DFT results

N on Si's site near the interface of pseudomorphic Si0.75Ge0.25 on Si(001), in Si<sub>0.75</sub>Ge<sub>0.25</sub>, 2.4 Å from interface 1, bonded to 4 Si atoms / TASK (remark: one site in one model; the same calculation in HSE06 missed its lab check) / U_eff = E(q+1) + E(q−1) − 2E(q) at q = 0 0.62 eV
an Al vacancy near the interface of Al2O3 on Al0.25Ga0.75N(0001), 0.8 Å into the Al0.25Ga0.75N from interface 1, the Ga face, (0001), of Al0.25Ga0.75N against Al2O3, at a site bonded to 3 N + 1 O / HSE06 (remark: one site in one model; includes a wider rearrangement of the stack; not converged with the cell's size; a broken-symmetry spin state; this method missed its lab check) / U_eff = E(q+1) + E(q−1) − 2E(q) at q = +1 0.83 eV / U_eff = E(q+1) + E(q−1) − 2E(q) at q = 0 -1.40 eV